DFT results

Q: What does HSE06 (partly with r²SCAN force constants) + T-matrix and Boltzmann transport give for the Be_{Ga} defect in GaInZnO4 (R3m, no. 160) (ordered structure, charge state +1, phonon-carrier scattering neglected, directionally averaged) (remark: the same calculation in r2SCAN missed its lab check on dopants that give free carriers; the defect's scattering is probably a little low; the real, disordered material conducts heat much less well)?
A: The phononic thermal conductivity at room temperature with 1 × 10¹⁷ defects per cubic centimeter is 24.6 W/m·K, the phonon heat conductivity for 1 × 10¹⁸ defects per cubic centimetre at room temperature is 24.5 W/m·K, the lattice thermal conductivity at room temperature for a defect concentration of 1 × 10¹⁹ cm⁻³ is 23.4 W/m·K, the k_ph (300 K, defect conc. 1e20 cm⁻³) is 18.4 W/m·K and the k_L (300 K, defect conc. 1e21 cm⁻³) is 10.6 W/m·K.

Task: estimate the LAK on r²SCAN geometries result for an O atom (bonded to 1 In and 2 Zn at 1.88 to 2.10 Å) in amorphous indium zinc oxide with an atomic In:Zn ratio of 1:3 (sample 6, generated by quenching, no defect introduced) (remark: such values missed their lab check; a learned potential made the glass).
Answer: ¹⁷O quadrupole coupling constant (C_Q) 2.74 MHz

Q: What does PBEsol give for w-ZnS:Mg with Mg at 16.7% of cation sites (zero pressure, one Zn40Mg8S48 SQS) (remark: not checked against measurements)?
A: The lattice constant a is 3.821 Å and the lattice constant c is 6.251 Å.

Task: estimate the r²SCAN+rVV10//rev-vdW-DF2 result for the reaction CH3C* → CH3* + C* on Co/Si-terminated CoSi2(110) (remark: the same calculation in rev-vdW-DF2 missed its lab check).
Answer: activation barrier relative to the adsorbed reactant 2.11 eV

Task: estimate the HSE06 result for the Ir_{Al} defect in alpha-Al2O3 (charge -3, spin 1/2, about C1 symmetry, nucleus: O with 3 Al at 1.80 to 1.87 Å and 1 Ir at 2.25 Å, 2.25 Å from the atom with the most spin) (remark: this charge is never the stable one).
Answer: ¹⁷O HFC principal value A_ii (lowest in magnitude) -65.2 MHz, ¹⁷O principal hyperfine coupling constant (middle by magnitude) -65.3 MHz, ¹⁷O HFC principal value A_ii (greatest in magnitude) -111 MHz and core-polarization contribution to the ¹⁷O isotropic hyperfine coupling constant 11.2 MHz

Task: estimate the r²SCAN on r²SCAN+rVV10 geometries result for a Co atom (bonded to 7 C, and to Ga of the surface) of intact adsorbed CoCp(CO)2 on bare (10-10) face of GaN (1.01 nm⁻² coverage).
Answer: ground-state Bader charge of Co 0.48 e, q_Bader(Co) with the core hole (hole charge included) 0.36 e and gain in QTAIM electron population of the adsorbate due to the core hole (exaggerates the charge transfer) 0.43

Task: estimate the r²SCAN+rVV10 with HSE06 band edges result for the Cd_{Zn} defect in sphalerite ZnTe (at the chemical-potential limit giving the lowest formation energy, Δμ(Cd) = -1.03 eV, Δμ(Zn) = -1.07 eV (elemental references)) (remark: not checked against measurements).
Answer: defect formation energy of the 0 charge state for E_F at the valence band edge 0.11 eV and defect formation energy at mid-gap 0.11 eV

Q: What does optB88-vdW//rev-vdW-DF2 give for the reaction SiI* + H* → HI* + Si* on Si-terminated NiSi2(111) precovered with 15.6 Si per nm² (1.15 nm² surface supercell) (remark: the same calculation in rev-vdW-DF2 missed its lab check on clean surfaces' barriers; the surface itself rearranges; no saddle, and the path may rise further)?
A: The barrier along the proposed path, relative to the separately adsorbed reactants is 1.96 eV.